DFT results

Compound	Symmetry	System	Theory	Remark	Gallium-69 contact hyperfine constant [MHz]	b(⁶⁹Ga) (axial hf term, A∥ = a + 2b) [MHz]
wurtzite GaN	P63mc	Ca on Ga's site, charge +1, spin 1, about Cs symmetry, nucleus: Ga with 4 N at 1.92 to 1.96 Å, 1.96 Å from the atom with the most spin, mean of 4 alike	PBEsol on HSE06 geometries	the isotropic part lacks core polarization	-28.7	1.11